Calculations on tetragonal Cs1 F3 Pb1 (No. 140) with DFT-PBEsol (remark: doubtful: it includes the strain energy of another functional's geometry) yield a formation energy of -2.51 eV per atom.
Calculations on monoclinic As1 Cl1 Fe1 Zn1 (No. 8) with DFT (LDA) yield a net spin moment of 0.00 μB per atom.